DFT results

According to optB88-vdW, Ca1 Mg6 Y2 (P6/mmm, hexagonal) (remark: doubtful: it includes the strain energy of another functional's geometry) has a formation energy of -0.09 eV per atom.
At the HSE06 hybrid DFT level, the (110) facet of Au2 Nb3 (I4/mmm, tetragonal) (9.5 Å film) shows a work function of 4.66 eV.
According to r2SCAN meta-GGA, the (100) facet of Al4 Ni3 Ti1 (I4/mmm, tetragonal) (5.8 Å film) has a surface energy of 1.87 J/m².
At the HSE06+D3(BJ) level, Ge1 In1 S3 (C2/m, monoclinic) shows a calculated band gap of 1.43 eV.
According to PET-OMat-S (machine-learned potential), In5 Pt4 Rh2 Sn3 (Pm, monoclinic) has a transverse speed of sound in a polycrystal of 1.598 km/s and an elastic Debye temperature of 192.9 K.
At the vdW-DF level, a neutral Zn vacancy in Cd1 Rb2 S4 Zn2 (C2/m, monoclinic) (36-atom cell) shows a calculated gap between filled and empty levels of 0.000 eV.
At the DFT (PBEsol) level, the (100) surface of IrPdGe (P4/nmm) (9.6 Å film) shows a work function of 5.02 eV.
At the DFT (PBEsol) level, Ba2Lu2CuAgS6 (Amm2) shows an electron effective mass of 0.60 electron masses.
At the r2SCAN+SOC level, Ca6 Ir1 Sr2 (Fm-3m, cubic) (remark: doubtful) shows a density of states within about 0.2 eV of the Fermi level of 0.735 states/eV per atom.
According to N12, the (100) facet of Ge1 Rh1 Te1 (Pbca, orthorhombic) (9.5 Å film) (remark: doubtful: the gap is so narrow that the bands may be crossed or inverted) has a calculated band gap of 0.06 eV.
According to DFT (PBEsol), the (001) surface of SrCuInSe3 (P21/m) (17.0 Å film) has a surface energy of 0.39 J/m².
According to HSE06 hybrid DFT, Al substituting for Hg (3-fold site) in Cs2 Hg3 S8 Sn2 (P-1, triclinic) (1 in 6) has a calculated widest gap near the Fermi level of 2.297 eV and a calculated gap between filled and empty levels of 0.000 eV.
At the r2SCAN meta-GGA level, the (10-10) facet of Fe2 Mo1 (P6₃/mmc, hexagonal) (8.0 Å film) shows a density of states within about 0.2 eV of the Fermi level of 0.812 states/eV per atom, a spin polarisation near the Fermi level of -20.22 % and a largest spin moment on one atom of 3.232 μB.
At the MACE-MPA-0 (machine-learned potential) level, Si substituting for As (site 4 of 4) in ordered AlP₀.₅As₀.₅ (P1, triclinic) (1 in 8) shows a substitution energy of 1.79 eV.
At the HSE06 hybrid DFT level, a neutral Ge vacancy (site 3 of 3) in ordered Sn₀.₁₂₅Ge₀.₈₇₅ (R3, rhombohedral) (32-atom cell, Ge-rich) (remark: doubtful: it includes the strain energy of another functional's geometry) shows a formation energy of 0.95 eV.
According to optB88-vdW, the (010) facet of Ir1 Sn1 Te4 (C2/m, monoclinic) (4.1 Å film) has a work function of 4.45 eV.
According to HSE12s, C substituting for Se in zinc-blende CdSe (F-43m) (1 in 16) (remark: doubtful) has a net spin moment of the cell of 0.250 μB and a largest spin moment on one atom of 0.193 μB.
According to r2SCAN meta-GGA, the (001) facet of Al1 Ga2 Sr1 (Pnma, orthorhombic) (17.2 Å film) has a mean distance to the nearest neighbour of 2.740 Å, a distance between the film's outermost nuclei of 15.28 Å and a shortest distance between two atoms of 2.536 Å.
According to PBEsol+DMFT, η-manganese(II) nitride (I4/mmm, tetragonal) (remark: not the ground state) has a largest lasting moment of a d shell in the paramagnet of 4.090 μB and a largest instantaneous moment of a d shell of 4.211 μB.
At the r2SCAN+rVV10 level, S substituting for N (next to 1 Al and 3 Ga) in GaAlN2 (R3m) (1 in 16) shows a substitution energy of 3.10 eV.
At the TM level, Ca substituting for Mg (13-fold site) in Ga1 Mg2 (P-62m, hexagonal) (1 in 18) (remark: doubtful) shows a density of states within about 0.4 eV of the Fermi level of 0.334 states/eV per atom.
At the r2SCAN meta-GGA level, Ag substituting for In in blue gold (AuIn₂) (12.5% Ag) shows a density of states within about 0.4 eV of the Fermi level of 0.357 states/eV per atom.
According to vdW-DF2, the (010) facet of Ga2 Ni4 Sr1 Y2 (C2/m, monoclinic) (8.1 Å film) has a work function of 3.68 eV.
According to EAM (force field), Au1 Cu3 Pd1 (C2/c, monoclinic) (remark: without LO-TO splitting) has a highest zone-center phonon of 221 cm⁻¹.